Computed values

compound	space group	method	result
Hg3AsS4Cl	P63mc	r2SCAN+rVV10	mean force-constant self-term for Hg 79 N/m; mean force-constant self-term for As 182 N/m; mean force-constant self-term for S 131 N/m; mean force-constant self-term for Cl 31 N/m
MgMnF6	R-3	r2SCAN+U	mean force-constant self-term for Mg 170 N/m; mean force-constant self-term for Mn 669 N/m; mean force-constant self-term for F 161 N/m
Ca4CeN4	C2/m	DFT (r2SCAN)	mean force-constant self-term for Ca 125 N/m; mean force-constant self-term for Ce 215 N/m; mean force-constant self-term for N 105 N/m
monoclinic BaPt(AsO₄)₂	C2/m, monoclinic	DFT (r2SCAN)	mean force-constant self-term for Ba 75 N/m; mean force-constant self-term for Pt 717 N/m; mean force-constant self-term for As 737 N/m; mean force-constant self-term for O 274 N/m
hexagonal Mo₂Se₃S	P-6m2, hexagonal	r2SCAN+rVV10	mean force-constant self-term for Mo 364 N/m; mean force-constant self-term for Se 195 N/m; mean force-constant self-term for S 191 N/m
rhombohedral LaCoO₃	-	r2SCAN+U	mean force-constant self-term for La 181 N/m; mean force-constant self-term for Co 376 N/m; mean force-constant self-term for O 170 N/m
cubic YbIn	Pm-3m, cubic	DFT (r2SCAN)	mean force-constant self-term for Yb 64 N/m; mean force-constant self-term for In 58 N/m
SrMnSbO6	P312	r2SCAN+U	mean force-constant self-term for Sr 78 N/m; mean force-constant self-term for Mn 335 N/m; mean force-constant self-term for Sb 402 N/m; mean force-constant self-term for O 196 N/m
monoclinic AgBi₂Se₃Cl	P2₁/m, monoclinic	r2SCAN+rVV10	mean force-constant self-term for Ag 30 N/m; mean force-constant self-term for Bi 90 N/m; mean force-constant self-term for Se 87 N/m; mean force-constant self-term for Cl 35 N/m
SrFe3(P2O7)2	P21/c	r2SCAN+U	mean force-constant self-term for Sr 90 N/m; mean force-constant self-term for Fe 156 N/m; mean force-constant self-term for P 1015 N/m; mean force-constant self-term for O 356 N/m
Sc4InN3	P63/mmc	DFT (r2SCAN)	mean force-constant self-term for Sc 211 N/m; mean force-constant self-term for In 77 N/m; mean force-constant self-term for N 187 N/m
pyroxene-type BiGaO₃	-	DFT (r2SCAN)	mean force-constant self-term for Bi 217 N/m; mean force-constant self-term for Ga 329 N/m; mean force-constant self-term for O 197 N/m